DFT results

With r²SCAN+rVV10, we obtain for tetragonal (P42/nmc) ZrO2 with Cd on 3.12% of the cation sites and compensating vacancies on 1.56% of the O sites (stress-free, one quasi-random Zr31CdO63 cell) an effective coordination number of Cd of 6.3, a mean bond length of Cd of 2.298 Å, an effective coordination number of Zr of 6.7, a mean bond length of Zr of 2.154 Å, an effective coordination number of O of 3.4 and a mean bond length of O of 2.157 Å.

Calculations on monoclinic P21/c Hf₀.₅Zr₀.₅O₂ with 6.25% cation-site Cd doping and 3.12% of O sites vacant for charge compensation (zero stress, one Hf₁₅Zr₁₅Cd₂O₆₂ special quasirandom structure (SQS)) with r²SCAN+rVV10 yield an effective coordination number of Cd of 5.4, a mean bond length of Cd of 2.251 Å, an effective coordination number of Hf of 6.6, a mean bond length of Hf of 2.123 Å, an effective coordination number of Zr of 6.5 and a mean bond length of Zr of 2.134 Å.